- Na$_{2}$NbI$_{6}$ (R$\bar{3}$, rhombohedral): r2SCAN+rVV10 effective hole mass parallel to the ab plane 2.0 m0, hole effective mass along c 2.0 m0
- Fe$_{2}$PuCl$_{8}$ (C2/m, monoclinic): r2SCAN+U+rVV10 hole effective mass along c 8.4 m0, hole mass along the b-axis 29 m0
- Rb$_{2}$MnSiTe$_{4}$ (I$\bar{4}$2m, tetragonal): r2SCAN+rVV10 effective hole mass parallel to the ab plane 2.3 m0, hole effective mass along c 1.5 m0
- TlErP$_{2}$Se$_{6}$ (P2$_{1}$, monoclinic): r2SCAN+rVV10 m$_{h}$* (∥ a) 0.58 m0, hole mass along the b-axis 1.4 m0, hole effective mass along c 1.9 m0
- CsEuI$_{2}$Cl (P4/mbm, tetragonal): r2SCAN+rVV10 hole effective mass along c 5.0 m0
- cesium hydrogen monofluorophosphate (P$\bar{1}$, triclinic): DFT-r2SCAN hole mass m$_{h}$ at 2° off the b-axis 3.5 m0, hole effective mass along a direction 16° from [10$\bar{1}$] 35 m0
- iridium(III) selenide (R$\bar{3}$c, rhombohedral): DFT-r2SCAN effective hole mass parallel to the ab plane 0.77 m0, hole effective mass along c 0.49 m0
- Cs$_{3}$NbTe$_{2}$S$_{2}$ (Fmm2, orthorhombic): r2SCAN+rVV10 hole mass along the b-axis 1.0 m0, hole effective mass along c 1.6 m0
- MgCd3Te4 (I-42m): r2SCAN+rVV10 effective hole mass parallel to the ab plane 0.67 m0, hole effective mass along c 0.67 m0
- TlUCl$_{5}$ (C2/c, monoclinic): r2SCAN+U effective mass of holes at 2° to the a-axis 37 m0, hole mass along the b-axis 40 m0
- Ag$_{2}$V$_{2}$O$_{7}$ (C2/m, monoclinic): DFT-r2SCAN hole effective mass at 10° from the normal to the bc plane 1.3 m0, hole effective mass at 10° from the c axis 3.7 m0, hole mass along the b-axis 4.8 m0
- RbNaGa2Br8 (R-3): r2SCAN+rVV10 effective hole mass parallel to the ab plane 7.3 m0, hole effective mass along c 9.6 m0
- Ba$_{5}$Re$_{3}$O$_{15}$F (P6$_{3}$cm, hexagonal): DFT-r2SCAN effective hole mass parallel to the ab plane 12 m0, hole effective mass along c 14 m0
- EuSeO$_{3}$ (Pnma, orthorhombic): DFT-r2SCAN hole mass along the b-axis 18 m0
- K$_{4}$BiIn$_{3}$O$_{8}$ (R$\bar{3}$m, rhombohedral): DFT-r2SCAN effective hole mass parallel to the ab plane 1.6 m0, hole effective mass along c 6.4 m0
- RbSr(CO3)F (P-6m2): DFT-r2SCAN effective hole mass parallel to the ab plane 1.5 m0
- Li2AgAsO4 (I-42m): DFT-r2SCAN effective hole mass parallel to the ab plane 1.5 m0, hole effective mass along c 7.6 m0
- Cs2NaPO4 (P21/m): DFT-r2SCAN hole mass along the b-axis 5.5 m0, hole effective mass at 7° from the normal to the bc plane 8.7 m0, hole effective mass at 7° from the c axis 26 m0
- Cs$_{2}$KPmCl$_{6}$ (P2$_{1}$/c, monoclinic): r2SCAN+rVV10 hole mass along the b-axis 15 m0, m$_{h}$* (6° from c*) 18 m0, effective mass of holes at 6° to the a-axis 28 m0
- RbCaBr$_{2}$Cl (P4/mbm, tetragonal): r2SCAN+rVV10 effective hole mass parallel to the ab plane 2.8 m0, hole effective mass along c 2.3 m0
- MgCdGe$_{2}$As$_{4}$ (I$\bar{4}$, tetragonal): r2SCAN+rVV10 effective hole mass parallel to the ab plane 0.46 m0, hole effective mass along c 0.24 m0
- BiAuOTe (P4/nmm, tetragonal): DFT-r2SCAN effective hole mass parallel to the ab plane 0.30 m0, hole effective mass along c 2.1 m0
- In$_{3}$AsSe$_{3}$ (Cm, monoclinic): r2SCAN+rVV10 hole mass along the b-axis 0.33 m0, m$_{h}$* (33° from c*) 4.1 m0, effective mass of holes at 33° to the a-axis 4.9 m0
- Tl$_{2}$ZnSiTe$_{4}$ (I$\bar{4}$2m, tetragonal): r2SCAN+rVV10 effective hole mass parallel to the ab plane 0.38 m0, hole effective mass along c 3.5 m0
- Na2MgGeSe4 (I-42m): DFT-r2SCAN effective hole mass parallel to the ab plane 0.68 m0, hole effective mass along c 3.6 m0
- MgZnSnSe$_{4}$ (I$\bar{4}$, tetragonal): r2SCAN+rVV10 effective hole mass parallel to the ab plane 0.86 m0, hole effective mass along c 0.98 m0
- Ba2ZrF8 (Pnma): DFT-r2SCAN hole effective mass along c 31 m0, hole mass along the b-axis 34 m0
- Cs$_{2}$TlHg$_{2}$F$_{7}$ (I4/mmm, tetragonal): DFT-r2SCAN effective hole mass parallel to the ab plane 1.2 m0
- S$_{2}$O$_{6}$I$_{2}$F$_{2}$ (P2$_{1}$2$_{1}$2$_{1}$, orthorhombic): r2SCAN+rVV10 hole mass along the b-axis 4.8 m0, m$_{h}$* (∥ a) 23 m0
- NaNbS$_{6}$ (Cc, monoclinic): DFT-r2SCAN hole effective mass along a direction 12° from [10$\bar{1}$] 2.0 m0, hole effective mass along a direction 10° from [101] 4.2 m0, hole mass along the b-axis 16 m0
- Pb$_{2}$HgNpO$_{8}$ (Cmmm, orthorhombic): DFT-r2SCAN m$_{h}$* (∥ a) 7.4 m0, hole effective mass along c 17 m0, hole mass along the b-axis 37 m0
- SmBiO3 (C2/m): DFT-r2SCAN hole effective mass along a direction 13° from [10$\bar{1}$] 0.98 m0, hole mass along the b-axis 2.0 m0, hole effective mass along a direction 27° from [101] 7.0 m0